Calculations on Nb on Si's site in β-Si3N4 (P63/m) (net spin 0 μB at charge +1 and 1 μB at charge 0) with HSE (remark: such values missed their lab check) yield an emission FWHM at 0 K for electron capture in charge state +1 of 0.54 eV and an emission linewidth at 0 K for hole capture by the 0 charge state of 0.54 eV.